## K3NaSn4O6 (space group R3, rhombohedral), (10-11) facet
DFT-r2SCAN results
remark: may be polar
surface energy σ: 0.5 J/m2